θ-Al₂Cu, (101) slab, 9.5 Å thick layer; DFT (PBE); average distance from each atom to its closest neighbor 2.518 Å; film thickness measured between the outermost atomic centers 8.223 Å; shortest interatomic distance 2.459 Å
YPtSb (space group F-43m), (110) slab, 4.6 Å thick layer; r2SCAN+rVV10; electron affinity 3.32 eV
TiTaSi₄ (space group Amm2), neutral Si-site vacancy (VSi) (site 2 of 4), 30-atom simulation cell; DFT (PBE); N(E) within ~0.4 eV of EF 0.316 states/eV per atom
Si₅C₃Ge₂ (space group R3m), neutral C on the Si site (CSi) (site 5 of 5), 30-atom host supercell, chemical potentials taken from the elemental phases; DFT-LDA; formation energy 4.22 eV
SiGe (space group Amm2), (010) surface, 5.9 Å film, hydrogen-capped; MACE-MPA-0 (machine-learned potential); excess energy per unit surface area vs. the bulk and free H₂ molecules 0.198 J/m^2
GaBiSb₆Se₄Te₈, nanosheet; HSE06@PBE (remark: doubtful); ionization potential 5.17 eV
CsBrF₄ (space group C2/m); DFT (PBEsol); length of lattice vector a 8.891 Å; unit-cell parameter b 12.21 Å; cell length c 5.574 Å
Na₂LiCo₃O₆ (space group C2/m); DFT (PBE) (remark: doubtful); reciprocal of the direction-averaged inverse hole effective mass 4.481 m₀
SnGe₂ (space group P3m1), (11-20) slab, 8.6 Å thick hydrogen-passivated film; DFT (PBE); electron affinity 3.89 eV
Hf2ZrSTe4Se (space group Cm); optB88-vdW (remark: doubtful: it includes the strain energy of another functional's geometry); formation energy -1.15 eV per atom
TiSnO₄ (space group I-4m2), (100) slab, 7.6 Å thick layer; SevenNet-0 (machine-learned potential); surface energy per unit area 0.57 J/m^2
CdAl (space group R-3m); PBE+D3; average volume per atom 19.3 Å³ per atom